DFT results

Calculations on BiAlS3 (P21/m) with MACE-MPA-0 (machine-learned potential) yield a Voigt–Reuss–Hill shear modulus of 21.09 GPa, a VRH-averaged elastic modulus E of 54.52 GPa, a Hill-averaged Poisson ratio of 0.293, a longitudinal wave velocity of the polycrystalline aggregate of 3.927 km s⁻¹, a vt (polycrystal) of 2.126 km s⁻¹ and a θD from elastic constants of 246.1 K.
Calculations on Zn8S6TeSe (Pm) with Stillinger-Weber (force field) yield a Voigt–Reuss–Hill shear modulus of 32.03 GPa, a VRH-averaged elastic modulus E of 84.83 GPa, a Hill-averaged Poisson ratio of 0.324, a longitudinal wave velocity of the polycrystalline aggregate of 5.251 km s⁻¹, a vt (polycrystal) of 2.678 km s⁻¹ and a θD from elastic constants of 321.6 K.
Calculations on MgPt6Ag (Fm-3m) with EAM (force field) yield a Voigt–Reuss–Hill shear modulus of 59.41 GPa, a VRH-averaged elastic modulus E of 164.7 GPa, a c11 of 292.0 GPa, a c12 of 214.4 GPa, a c44 of 79.06 GPa and a Hill-averaged Poisson ratio of 0.386.
Calculations on CsIrS2 (R3m) with PET-OMAD-S (machine-learned potential) yield a Voigt–Reuss–Hill shear modulus of 41.23 GPa, a VRH-averaged elastic modulus E of 104.5 GPa, a c11 of 157.5 GPa, a c12 of 54.74 GPa, a c13 of 38.06 GPa and a c33 of 110.4 GPa.